First-principles data

- surface step CH2NC* + O* → CHNC* + OH* on the (0001) face of cobalt: rev-vdW-DF2 dTS(C-H), breaking bond 1.49 Å, d(H–O) at the transition state for the incipient bond 1.25 Å, transition-state imaginary-mode wavenumber with immobile slab atoms, sign dropped 1553 1/cm, net Bader charge of the adsorbate at the transition state -1.55 e, zero-point energy contribution to the forward activation barrier -0.18 eV